Calculated properties

r2SCAN gives an O atom (bonded to 2 In, 1 Ga and 1 Zn; to 2 In and 1 Ga without the defect; 4.00 Å from the defect) at interstitial H (charge +1; as a hydroxyl; nearest metals Zn at 2.6 Å, Zn at 2.6 Å, Zn at 2.7 Å, In at 2.9 Å and Ga at 3.1 Å) in amorphous InGaZnO4 cooled from the melt at 270 K/ps (remark: such values missed their lab check; a learned potential made the glass) a ¹⁷O quadrupolar coupling constant C_Q of 2.98 MHz and an EFG asymmetry parameter η of 0.87.